According to r2SCAN shifted to the HSE06 gap, lithium titanium fluoride (LiTiF5) in C2/c has a refractive index at 589 nm (along c) of 1.48, a refractive index at 589 nm (along b) of 1.57 and a refractive index at 589 nm (perpendicular to the bc plane) of 1.58.
According to r2SCAN shifted to the HSE06 gap, plutonium oxide (Pu2O3) in P-3m1 has a refractive index at 589 nm (across c) of 3.32 and a refractive index at 589 nm (along c) of 3.48. As measured, Pu2O3 (phase not stated) has a refractive index of 2.44 (at 671 nm).
According to r2SCAN+rVV10 shifted to the HSE06 gap, Br2CaIRb in P4mm has a refractive index at 589 nm (across c) of 1.77 and a refractive index at 589 nm (along c) of 1.79.
According to r2SCAN+rVV10 shifted to the HSE06 gap, TeO2 in P-1 has a refractive index at 589 nm (at 24° from a) of 2.11, a refractive index at 589 nm (at 27° from b) of 2.36 and a refractive index at 589 nm (at 56° from c) of 2.40.